{"formula": "monoclinic hafnium oxide", "case": "pair made of lanthanum replacing hafnium and fluorine replacing oxygen (La_{Hf}–F_{O}), charge -2, on the O site with 3 Hf at 2.04 to 2.14 Å, atom: F with 3 Hf at 2.07 to 2.74 Å, 2 O at 2.29 to 2.44 Å and 1 La at 2.42 Å, part of the defect", "xc": "PBEsol ΔSCF on r2SCAN geometries", "remark": "such values missed their lab check, which had only other elements", "F 1s core-level binding energy shift relative to substitutional F on the O site in charge state +1 [eV]": -1.52}